Simulation summary

PbBiBS4 (No. 4)
functional: r2SCAN shifted to the HSE06 gap+SOC
n∞: 2.88
electronic dielectric constant: 8.30
real part of the complex refractive index at 589 nm: 3.31
Δn (long-wavelength limit): 0.382
589 nm birefringence: 0.648
direct absorption onset at α = 1 μm⁻¹: 2.30 eV

Hf4NbIn3 (No. 123)
functional: r2SCAN meta-GGA
optical reflectivity R at 450 nm: 52 %
optical reflectivity R at 550 nm: 53 %
optical reflectivity R at 633 nm: 56 %
optical reflectivity R at 650 nm: 57 %

Ag2CuPt2O6 (No. 12)
functional: r2SCAN shifted to the HSE06 gap
n∞: 2.35
electronic dielectric constant: 5.53
real part of the complex refractive index at 589 nm: 2.47
Δn (long-wavelength limit): 0.204
589 nm birefringence: 0.241
direct absorption onset at α = 1 μm⁻¹: 2.80 eV

Mn2Pd5Pt2 (No. 2)
functional: r2SCAN meta-GGA
bulk modulus B0: 179 GPa

RhCu4Au3 (No. 139)
functional: r2SCAN meta-GGA
modulus of rigidity: 46.0 GPa
modulus of elasticity: 127 GPa
Poisson's ratio σ: 0.38
theoretical density: 14 g/cc
B: 170 GPa
universal elastic anisotropy (AU): 3.7

BiAlO3 (No. 140)
functional: r2SCAN meta-GGA
Bi 6s orbital occupancy per atom: 1.8
centroid of the occupied Bi 6s PDOS (E_VBM = 0): -8.46 eV
Bi 6p orbital occupancy per atom: 1.2
centroid of the occupied Bi 6p PDOS (E_VBM = 0): -3.90 eV
Al 3p orbital occupancy per atom: 0.7
centroid of the occupied Al 3p PDOS (E_VBM = 0): -4.76 eV

ZrCoIrIn (No. 216)
functional: r2SCAN meta-GGA
remark: metallic, and in good metals electrons carry most of the heat
ratio of bulk to shear moduli (K/G): 2.34
longitudinal sound velocity: 4.88 km/s
transverse speed of sound: 2.55 km/s
vm: 2.85 km/s
Debye temperature θD: 333 K
minimum lattice thermal conductivity κ_min: 0.85 W/(m K)

La5Pb3P (No. 193)
functional: r2SCAN meta-GGA
Pb 6p-band center vs. EF (occupied states): -1.30 eV
P 3p orbital occupancy per atom: 3.7
P 3p-band center vs. EF (occupied states): -2.49 eV

NiGaTe (R-3m)
functional: r2SCAN+rVV10
formation energy: -0.33 eV atom⁻¹

ScMn2Si2 (I4/mmm)
functional: r2SCAN meta-GGA
absorption cross section per unit volume of a small sphere in water from 400 to 700 nm: 16 μm²/μm³
absorption cross section per unit volume of a small sphere in water from 700 to 1350 nm: 4.9 μm²/μm³

Ba5Zn4Ga (No. 123)
functional: r2SCAN meta-GGA
Im ε_inter at ħω = 0.5 eV: 46
Im ε_inter at ħω = 0.75 eV: 34
Im ε_inter at ħω = 1 eV: 29
Im ε_inter at ħω = 1.25 eV: 17
Im ε_inter at ħω = 1.5 eV: 13
Im ε_inter at ħω = 2 eV: 14

Cs2K3NpO6 (No. 12)
functional: HSE06 hybrid DFT
calculated bandgap energy: 3.29 eV

ScMnPt2 (No. 47)
functional: r2SCAN meta-GGA
atomic volume: 16.3 Å3/atom

Y2Co5Cu5 (No. 47)
functional: r2SCAN meta-GGA
max. atomic-sphere spin moment ms: 1.77 μB

La2Au3Ga (No. 25)
functional: r2SCAN meta-GGA
modulus of rigidity: 25.4 GPa
modulus of elasticity: 69.0 GPa
Poisson's ratio σ: 0.36
theoretical density: 10.9 g/cc
B: 74.7 GPa
universal elastic anisotropy (AU): 0.47

La2Ag3ZnSn4 (No. 115)
functional: r2SCAN meta-GGA
N(EF): 0.28 per eV per atom